First-principles data

cyclo[C(C(C)(CH2))CCC(CH2)CHCH] adsorbed on Ru(10-15); rev-vdW-DF2; nearest-neighbour C_ads–Ru_surf distance: 1.98 Å; r<sub>max</sub>(C–C), adsorbate-internal bonds: 1.49 Å
CH<sub>3</sub>* on mixed Ru/Si-terminated RuSi(110) (CsCl structure); rev-vdW-DF2; nearest-neighbour C_ads–Ru_surf distance: 2.20 Å; C–H bond length in the adsorbate: 1.10 Å